Computed values

Crystal & Space group & Functional & Remark & E$_{mix}$ (ref. Pb$_{2}$RuSnO$_{6}$ and Ba$_{2}$RuSnO$_{6}$, both I4/m) [meV atom⁻¹] \\
\hline
BaPbRuSnO$_{6}$ & I$\bar{4}$ & DFT-PBE & doubtful: the cell and its end members may not have kept one structure & 4.209 \\